First-principles data

crystal & space group & method & ρλ product along the least favorable axis [×10⁻¹⁶ Ω m²] \\
\hline
Mg6GaAl2 & C2/c & r²SCAN & 18.6 \\